Within r2SCAN+rVV10, a-Si24.1Al12.4O56.5N7 (remark: a learned potential made the glass) is found to have an optical relative permittivity ε_opt of 2.51 and a static permittivity εs of 5.57.
Within r2SCAN+rVV10, a-GeS (atomic ratio Ge:S = 41:59) (remark: a learned potential made the glass) is found to have an optical relative permittivity ε_opt of 6.46 and a static permittivity εs of 13.4.
a-Hf16.9Ta8.3Si3.8Ti2.9O68.1 was studied in r2SCAN with HSE06's shift (remark: a learned potential made the glass), where its computed Tauc-plot optical bandgap equals 4.611 eV and its n (λ = 633 nm) equals 2.052.
a-In34.4Ge4.7O60.9 was studied in r2SCAN with HSE06's shift (remark: a learned potential made the glass), where its n (λ = 633 nm) equals 2.081.
NiLaP metallic glass (atomic ratio Ni:La:P = 82:12:6) was studied in r2SCAN (remark: a learned potential made the glass), where its harmonic phonon specific heat at 500 K equals 0.364 J/g·K and its harmonic phonon specific heat at 600 K equals 0.367 J/g·K.
a-Si25.6Zn8.8Al2.2O63.4 was studied in r2SCAN+rVV10 (remark: a learned potential made the glass), where its harmonic phonon specific heat at 100 K equals 0.264 J/g·K, its harmonic phonon specific heat at 150 K equals 0.394 J/g·K, its harmonic phonon specific heat at 200 K equals 0.501 J/g·K, its harmonic phonon specific heat at 250 K equals 0.589 J/g·K, its harmonic phonon specific heat at 300 K equals 0.662 J/g·K and its harmonic phonon specific heat at 400 K equals 0.772 J/g·K.
Within r2SCAN+rVV10, a-Si32.4Y3.4Al2.3O39N22.9 (remark: a learned potential made the glass) is found to have a harmonic phonon specific heat at 500 K of 0.886 J/g·K and a harmonic phonon specific heat at 600 K of 0.945 J/g·K.
Within r2SCAN+rVV10, a-In17.3Ge9.8W6.8O66 (remark: a learned potential made the glass; this method failed its lab check; its conductivities tend to be low) is found to have an Allen–Feldman thermal conductivity κAF at 300 K of 0.635 W/(m·K) and a Dth at 300 K of 0.274 mm²/s.